Within r2SCAN+rVV10 with HSE06 band edges, Sn-site Sb in chalcopyrite cadmium tin arsenide (at the defect's most favorable μ limit) is found to have a defect formation energy at mid-gap of 0.33 eV. Ta₄GaC₃ (P6₃/mmc) was studied in DFT-r2SCAN, where its V/N equals 13 A^3/atom.